First-principles data

1. wet-chemical oxidation by aqueous HO2⁻ of the Ge-H bond in Ge(GeH3)2F-H (cluster model for germanium), extra explicit H2O: 3, etchant: 1 mol/L, reaction type: multistep oxidation: ωB97M-V/SMD//B3LYP-D4 (remark: this method missed its lab check; no saddle was found, so a constrained structure stands in for it) Gibbs energy of the first transition state relative to the separated reactants (Ge-O forms, 25 °C) 14.7 kJ/mol